Computed values

the study of a defect (r2SCAN, against HSE06's band edges, with one trapped carrier's self-interaction removed) gives a Cs-for-Ba substitution (Cs(Ba)) in barium oxide (BaO) [P6₃/mmc, No. 194] a defect's formation energy in mid-gap, under the growth that favours it of -0.33 eV.
the study of a defect (r2SCAN+rVV10, against HSE06's band edges) predicts that H at an interstitial site (Hᵢ) in Be₄PoTe₃ [I4̄2m, No. 121] has a defect's formation energy in mid-gap, under the growth that favours it of 1.68 eV.
the study of a defect (r2SCAN, against HSE06's band edges) gives interstitial Cu in YP3O9 [C2221] a defect's formation energy in mid-gap, under the growth that favours it of 2.16 eV and a mid-gap cost of interstitial Cu from its element of 2.16 eV.
the study of a defect (r2SCAN+rVV10, against HSE06's band edges) gives a Be-for-Al substitution (Be(Al)) in copper aluminum disulfide (CuAlS₂) [Pna2₁, No. 33] a defect's formation energy in mid-gap, under the growth that favours it of -0.41 eV.
the study of a defect (r2SCAN, against HSE06's band edges, with one trapped carrier's self-interaction removed) predicts that Cu at an interstitial site (Cuᵢ) in ordered Ga₀.₂₅Al₀.₇₅N [P6₃mc, No. 186] has a defect's formation energy in mid-gap, under the growth that favours it of 4.75 eV and a mid-gap cost of interstitial Cu from its element of 4.70 eV.
the study of a defect (r2SCAN, against HSE06's band edges) predicts that a P-for-S substitution (P(S)) in AuScS₂ [R3̄m, No. 166] has a defect's formation energy in mid-gap, under the growth that favours it of 2.07 eV.
the study of a defect (r2SCAN+rVV10, against HSE06's band edges) predicts that a Sb-for-Te substitution (Sb(Te)) in Li₂InAlTeSe₃ [Pc, No. 7] has a defect's formation energy in mid-gap, under the growth that favours it of 1.39 eV.
the study of a defect (r2SCAN, against HSE06's band edges) predicts that O vacancy in Zr3GeO8 [I-42m] has a defect's formation energy in mid-gap, under the growth that favours it of 1.41 eV.